SnGe4 in C2/m, Al substituting for Sn, 1 in 6
functional: DFT-PBEsol
density of states within about 0.4 eV of the Fermi level: 0.106 states/eV per atom

cubic potassium tantalate, iridium atom occupying a tantalum lattice site (Ir<sub>Ta</sub>), on 1 of 7 sublattice sites
functional: DFT-r2SCAN
lattice constant a: 3.984 Å
mean distance from the doped site to its 6 nearest neighbours: 1.978 Å
change in volume per atom: -0.896 %

tetragonal Y<sub>2</sub>Ge<sub>2</sub>Bi in P4/mbm, neutral antisite yttrium on the bismuth sublattice (Y<sub>Bi</sub>), 30-atom simulation cell
functional: DFT-r2SCAN
mean outward shift of the defect site's first shell of neighbours: -0.213 Å
largest shift of a host atom: 0.441 Å

tetragonal Mg<sub>2</sub>Sc<sub>2</sub>Ag<sub>3</sub>Zn in P-4m2, cadmium atom occupying a magnesium lattice site (Cd<sub>Mg</sub>), Cd doping level: 12.5%
functional: DFT-r2SCAN
lattice constant a: 4.714 Å
lattice constant c: 6.682 Å
mean distance from the doped site to its 8 nearest neighbours: 2.921 Å
change in volume per atom: 0.002 %

ZrTa2NbN4 in P-6m2, neutral H interstitial, 32-atom cell
functional: DFT-HSE06
density of states within about 0.4 eV of the Fermi level: 0.177 states/eV per atom

monoclinic Zn<sub>5</sub>S<sub>2</sub>Se<sub>3</sub> in Cm, iron atom occupying a zinc lattice site (Fe<sub>Zn</sub>) (site 3 of 3), on 1 of 15 sublattice sites
functional: OFR2
net spin moment of the cell: 4 μB
largest spin moment on one atom: 3.308 μB

rhombohedral InAl<sub>3</sub>P<sub>2</sub>Sb<sub>2</sub> in R3m, (11-20) surface, 6.3 Å thick
functional: PET-MAD-S 1.6 (machine-learned potential)
surface energy: 0.7 J/m²

Sr2NbN3 in C2/c
functional: optB88-vdW
calculated widest gap near the Fermi level: 2.396 eV
calculated gap between filled and empty levels: 2.396 eV

pyrite-type SiN<sub>2</sub>, boron atom occupying a silicon lattice site (B<sub>Si</sub>), on 1 of 16 sublattice sites
functional: DFT-HSE06
calculated widest gap near the Fermi level: 6.289 eV
calculated gap between filled and empty levels: 0.000 eV

tetragonal Zr<sub>2</sub>Pd<sub>9</sub>Cu in P4/mmm, hafnium atom occupying a zirconium lattice site (Hf<sub>Zr</sub>), on 1 of 4 sublattice sites
functional: r²SCAN+D3(BJ)-ATM
substitution energy: -0.1 eV

cubic V<sub>6</sub>GaRh in Pm-3
functional: DFT-PBEsol
volume: 13 Å³ per atom

Ti2Au in I4/mmm, (001) surface, 5.6 Å film
functional: DFT-HSE06
work function: 4.0 eV

Fe5Ga3 in Cmmm, neutral H interstitial, 32-atom cell, Fe-rich
functional: DFT-r2SCAN
formation energy: 0.5 eV

LuCuAs2 in P4/nmm
functional: DFT-HSE06
calculated band gap: 0.0 eV

ZnPbSe2 in P4/mmm
functional: EV93
remark: doubtful
refractive index at 589 nm: 4.444

monoclinic Cu<sub>8</sub>LiZn<sub>5</sub> in C2/m
functional: r²SCAN+D3(BJ)
density of states within about 0.4 eV of the Fermi level: 0.258 states/eV per atom

KPbF2Br in Cmcm, (100) surface, 5.9 Å film
functional: DFT-HSE06
surface energy: 0.3 J/m²

V2WSi6 in C222, (001) surface, 19.1 Å film
functional: r²SCAN+rVV10
remark: doubtful: it includes the strain energy of another functional's geometry
surface energy: 2.5 J/m²

cubic Hf<sub>12</sub>CoPt<sub>3</sub> in Fm-3
functional: DFT-r2SCAN
density: 15.11 g/cm³
mean distance to the nearest neighbour: 2.747 Å
lattice constant a: 10.70 Å
mean distance from Pt to its 12 nearest neighbours: 2.999 Å
mean distance from Co to its 12 nearest neighbours: 2.965 Å

TiNb5Ta2C6 in Amm2
functional: DFT-HSE06
formation energy: -0.7 eV per atom

tetragonal ZrAuAl<sub>2</sub> in P4/mmm
functional: rMS-RPBEl
density of states within about 0.4 eV of the Fermi level: 0.392 states/eV per atom

orthorhombic BaZnIn<sub>4</sub> in Cmcm, (110) surface, 9.0 Å thick
functional: DFT (LDA)
work function: 3.0 eV

monoclinic LaAgGeTe<sub>3</sub> in P2<sub>1</sub>/m, antimony atom occupying a tellurium lattice site (Sb<sub>Te</sub>) (next to 3 Ge and 2 La), on 1 of 12 sublattice sites
functional: DFT-HSE06
calculated widest gap near the Fermi level: 0.700 eV
calculated gap between filled and empty levels: 0.170 eV
net spin moment of the cell: 1 μB
largest spin moment on one atom: 0.240 μB

Sn5Ge3Si4 in P1, neutral Si vacancy (next to 1 Si and 3 Sn), 24-atom cell, from the pure elements
functional: DFT-r2SCAN
remark: doubtful
formation energy: 1.6 eV

tetragonal Mn<sub>2</sub>CrCGe in I4/mcm
functional: DFT-r2SCAN
net magnetic moment: 1.1 μB per atom

rhombohedral AgHg<sub>3</sub>BiO<sub>6</sub> in R-3c
functional: DFT-r2SCAN
formation energy: -0.5 eV per atom

orthorhombic Hf<sub>2</sub>Au<sub>8</sub>Zn in Immm, (001) surface, 12.7 Å thick
functional: DFT-PBEsol
work function: 4.3 eV

tetragonal Pd<sub>7</sub>CuAs<sub>2</sub> in I4/mmm
functional: DFT-r2SCAN
volume: 16 Å³ per atom

triclinic Sr<sub>3</sub>PdGa<sub>3</sub> in P-1, neutral gallium vacancy (V<sub>Ga</sub>) (next to 2 Ga), 28-atom simulation cell
functional: DFT-PBEsol
density of states within about 0.4 eV of the Fermi level: 0.725 states/eV per atom

InAlNSb in P3m1
functional: DFT-PBEsol
volume: 21 Å³ per atom

triclinic CaRhAl<sub>11</sub> in P-1, neutral aluminum vacancy (V<sub>Al</sub>) (next to 8 Al and 2 Rh), 26-atom cell, chemical potentials of the pure elements
functional: r²SCAN+SOC
remark: doubtful: it includes the strain energy of another functional's geometry
formation energy: 0.4 eV

Cd<sub>4</sub>ZnS<sub>5</sub>, (010) film, t<sub>film</sub> ≈ 10 Å, surface ∥ parent {110}_cubic, outermost S → O
functional: DFT-r2SCAN
ionization potential: 5.5 eV